Simulation summary

copper(I) tetracyanoborate [P-43m]
functional: B3LYP
calculated smallest direct gap: 5.192 eV

ordered In2.5Ga0.5NAs2 [Cm], under biaxial strain of -2% in the (010) plane
functional: PET-OMAD-S (machine-learned potential)
energy relative to the unstrained cell: 6.786 meV/atom
mean in-plane stress, positive in tension: -2.443 GPa